{"formula": "BGa7In2N10", "sg": "P1, no. 1", "xc": "r²SCAN", "mean nearest-neighbour (NN) distance of boron for a coordination number of 4 [Å]": 1.659}